| Crystal | Space group | System | Method | Result |
|---|---|---|---|---|
| Li1 Mg1 Na1 Te2 | I-4m2 | - | DFT-HSE06 | calculated band gap 2.41 eV |
| Ca1 Cl4 Sr1 | P4/mmm | 1/1 SL | DFT-PBEsol | cell volume per atom 25.8 Å^3/atom |